Computed values

DFT-r2SCAN run on NiPd₄Ru₄ (I4/mmm), +3% uniaxial strain along [001], other dimensions held finished: reflectance at 589 nm = 76.26 %, refractive index at 589 nm = 2.666, extinction coefficient at 589 nm = 5.610, refractive index at 193 nm = 0.714, extinction coefficient at 193 nm = 2.063